Calculations on H/diamond(100), coverage 11.9 H nm⁻², adsorbed on the clean 2×1 reconstruction with symmetric dimers (1.01 nm² cell) with RPBE//r2SCAN+rVV10 (remark: r2SCAN+rVV10 missed its lab check on level shifts; r2SCAN+rVV10's magnetism here may be an artefact) yield a shift of the vacuum level from the unmodified surface (against the potential deep in the slab) of -2.04 eV.
Calculations on Rh on Ta's site at the 1/2⟨111⟩ edge dislocation in Ta (Im-3m) (Burgers vector 1/2⟨111⟩, line along ⟨112⟩, glide plane (110), one defect per 8.0 Å of line) with DFT (PBEsol) (remark: the same calculation in r2SCAN missed its lab check) yield a binding energy to the dislocation (positive if they attract) of 0.31 eV.
With r2SCAN ΔSCF, we obtain for C_S–V_S in 2H-tungsten(IV) sulfide (P6_3/mmc, hexagonal) (2H polytype, at the measured lattice, charge 0, atom: S with 3 W at 2.37 to 2.42 Å, 3.2 Å from the defect) (remark: such values missed their lab check, which had only other elements) a core-level S 2p binding-energy shift (relative to the perfect crystal) of 0.07 eV, an initial-state part of the S 2p shift (relative to the perfect crystal) of 0.08 eV and a final-state (screening) part of the S 2p shift (relative to the perfect crystal) of -0.01 eV.
Calculations on interstitial oxygen near the interface between amorphous HfO2 and the underlying amorphous In3GaZn2O8 (2.8 Å into the amorphous HfO2 from interface 1, bonded to 3 Hf + 1 O at charge +2, bonded to 3 Hf at charge -2) with HISS (remark: one site in one model; the defect moves or rebonds away from this site; a charge may be bound only by the small cell; the same calculation in HSE06 missed its lab check) yield an effective correlation energy U (charge +1) of -0.35 eV.
Calculations on a wurtzite-phase Ga0.67Sc0.33N (0001) layer between two grounded N-terminated WN (0001) contacts (8 cation planes thick, ordered alloy with zigzag chains of the rarer cation, NiAs-type WN strained to fit the film, abrupt single-domain model) with r2SCAN+rVV10 (remark: not checked against measurements) yield a mean out-of-plane polar cation-anion offset in the bulk of 0.58 Å.
Calculations on an O atom (bonded to 1 Si at 1.61 Å and 1 Al at 1.74 Å with an angle of 168°; 3.3 Å from the defect's centre; 1.2 Å into the amorphous Al2O3 from the interface) at a Si dangling bond (backed by three Si) (charge 0; spin moment 1 μB; 0.6 Å into the Si from the interface) in a stack of Al2O3/Si(001) interface with HSE06 hybrid DFT (remark: one small model of the interface) yield an intrinsic-atomic-orbital (IAO) charge of O (ground state) of -0.91 e.
Calculations on the gas-phase oxidative addition MoCp2 + CH4 → MoH(CH3)Cp2 with transition-state theory with Eckart tunneling on ωB97M-V//ωB97X-D3(BJ) (remark: this method missed its lab check on rates; needs a change of spin, so may be far slower; may be far slower at low pressure) yield a log10 of the reaction probability per collision (100 °C, singlet path, high-pressure limit) of -14.6, a log10 of the reaction probability per collision (200 °C, singlet path, high-pressure limit) of -12.6, a log10 of the reaction probability per collision (300 °C, singlet path, high-pressure limit) of -11.2 and a log10 of the reaction probability per collision (400 °C, singlet path, high-pressure limit) of -10.2.
Calculations on adsorbed SiBr2Cl2 on Si-terminated Mo5Si3(110) with r2SCAN+rVV10//rev-vdW-DF2 (remark: the same calculation in rev-vdW-DF2 missed its lab check on binding energies) yield a harmonic free energy of adsorption at 10 Pa (200 °C) of 0.80 eV, a harmonic free energy of adsorption at 10 Pa (300 °C) of 1.06 eV and a harmonic free energy of adsorption at 10 Pa (400 °C) of 1.31 eV.
Calculations on Ir(CH2CHCH2)(CO)* → Ir(CO)* + CH2CHCH2* on Al/Ir-terminated IrAl(110) with rev-vdW-DF2 (remark: this method puts whole depositions too far uphill) yield a reaction energy (each species adsorbed separately) of 0.42 eV.
Calculations on the reaction O-Hf(C5H5)(NMe2)2* + O3 → O-Hf(C5H5)(NMe2)(NMeCH2-OOOH)* (oxidant's insertion; following O-H* + HfCp(NMe2)3 → O-Hf(C5H5)(NMe2)2* + HNMe2; the grafted Hf is bonded to one O of the surface) on α-cristobalite SiO2(101) with 4.9 single silanols per nm² (1.63 nm² cell) with RPBE//r2SCAN+rVV10 (remark: not checked against measurements) yield a reaction energy (from the separated reactants to the product) of -1.63 eV.
With TASK, we obtain for a near-interface Si vacancy in HfO2/Si(001) (1.7 Å into the Si from interface 1, the upper (001) face of Si against HfO2, at a site bonded to 4 Si) (remark: one site in one model; the carrier is trapped on other atoms nearby; not converged with the cell's size; the same calculation in HSE06 missed its lab check) an effective correlation energy U (charge -1) of 0.30 eV.
With CCSD(T)//ωB97X-D3(BJ), we obtain for the gas-phase dissociative electron attachment e⁻ + InMe(OH) → In(OH)⁻ + CH3 (remark: not checked against measurements) a thermochemical threshold energy at 0 K of 0.51 eV.
With ωB97M-V//ωB97X-D3(BJ), we obtain for gaseous Mo(O2CH) (name: (formato)molybdenum) (remark: a ground state's spin is unsure) a change in the anion's energy on relaxing from the neutral's geometry of -0.30 eV.
With r2SCAN+rVV10, we obtain for one Cu atom on a free-standing pristine SnS2 monolayer with the octahedral 1T structure (at the transition state for passing through) (remark: the spin state depends on the k-mesh) a Hirshfeld moment of Cu of 0.02 μB and a net spin moment of 1 μB.
Calculations on an O atom (bonded to 2 Ga and 1 Zn; 2.35 Å from the defect) at an O vacancy holding two H (charge +2; as one H on metal and a hydroxyl; the missing O was bonded to 2 In and 1 Ga; nearest metals Ga at 1.8 Å, In at 2.3 Å, In at 2.4 Å, Ga at 3.2 Å and In at 3.4 Å) in amorphous InGaZnO4 of low density (5.24 g/cm³) with r2SCAN meta-GGA (remark: not checked against measurements; a learned potential made the glass; without the cell's charged background, about 0.2 eV higher per unit of positive charge; with the core hole its sign may differ) yield an initial-state O 1s binding-energy shift (relative to its element's mean in the defect-free film) of 0.40 eV and an initial-state O 1s binding-energy shift (relative to the same atom without the defect) of 0.47 eV.
With HSE06 hybrid DFT, we obtain for a Mn_In center in zinc-blende indium monoarsenide (F-43m, cubic) (remark: spin-orbit coupling matters here, and is left out; may be too deep; less sure for a partly filled d or f shell; this method missed its lab check) a transition level above valence band (0/-1) of 0.13 eV and a transition level below conduction band (0/-1) of 0.30 eV. In experiments on InAs (F-43m), the defect level above the valence band is 23 meV (for Mn, acceptor, InMnAs alloy film, acceptor concentration up to 1.0e18 cm-3) and the defect level above the valence band is 17 meV (for Mn, acceptor, InMnAs alloy film, lowered by acceptor concentration of 1.5e18 cm-3).